DFT results

Pd6Cu2Zn (Fmmm) / r2SCAN / ρ_calc 10.99 g/cm3 / mean nearest-neighbour distance 2.589 Å / a-axis length 3.938 Å / lattice parameter b 10.79 Å / c-axis lattice parameter 11.82 Å / ⟨dNN⟩ (Pd site, 12-fold coordination) 2.729 Å